Calculated properties

| formula | system | method | remark | Bader charge of the reacting O atom at the transition state [e] | Bader charge of the reacting H atom at the transition state [e] | Bader charge of the reacting Ru atom at the transition state [e] | Bader charge of the reacting C atom at the transition state [e] |
|---|---|---|---|---|---|---|---|
| amorphous SiO<sub>2</sub> with 4.1 OH/nm² | reaction O-H* + RuCp2 → O-Ru(C5H5)* + CpH (RuCp2 = bis(cyclopentadienyl)ruthenium) at a full inhibitor layer of acetic acid (bound by AcOH + OH* → C2H3O2* + H2O; 3.4 per nm²), less one molecule per cell,, 1.45 nm² cell | r2SCAN+rVV10 | one patch of a glass that a learned potential made; the slab has a lower form | -1.47 | 0.44 | 0.80 | -0.20 |